Computed values

| compound | space group | system | theory | wavenumber of the lowest-lying optical phonon at the Brillouin zone centre (negative if imaginary) [cm^-1] |
|---|---|---|---|---|
| CrTi2VC4 | C2/m | - | MACE-MPA-0 (machine-learned potential) | 154.8 |
| NbP | I41md | - | PET-MAD-S 1.6+D3(BJ) (machine-learned potential) | 180.9 |
| SnPtS4 | #10 | -1.5% biaxial strain in the (001) plane | MACE-MPA-0+D3(BJ) (machine-learned potential) | 96.41 |
| Ni3Si | Pm-3m | on the lattice of Ni3Ge | PET-OMat-S (machine-learned potential) | 165.4 |
| CsKTe | #216 | - | LDA | 81.83 |
| sinoite (disilicon dinitride oxide) | - | -3% biaxial strain in the (010) plane | r2SCAN | 205.6 |
| hafnium orthosilicate | #216 | +1% biaxial strain in the (001) plane | SevenNet-l3i5 (machine-learned potential) | 51.79 |
| Ga2Se2Te | - | two-dimensional crystal | CHGNet 0.3.0 (machine-learned potential) | -53.18 |
| 3C-carborundum | #216 | +1.5% biaxial strain in the (001) plane, other dimensions held | GFN1-xTB (tight binding) | 654.7 |
| TiTaB2 | #166 | - | MACE-MPA-0 (machine-learned potential) | 205.9 |
| RuCoPtSi6 | P3m1 | - | PET-OMat-S (machine-learned potential) | 62.12 |
| LiNbO3-type manganese metastannate | - | - | PBEsol | 113.2 |
| OsAl2 | I4/mmm | -1.6% biaxial strain in the (001) plane | PBEsol | 258.9 |
| ordered Cd0.5Zn0.5Se0.5Te0.5 | #25 | -0.8% biaxial strain in the (100) plane | Stillinger-Weber (force field) | 96.69 |
| PbSrTi2O6 | #38 | - | SevenNet-l3i5 (machine-learned potential) | 34.62 |
| LiPtAl2 | #225 | - | r2SCAN | 194.9 |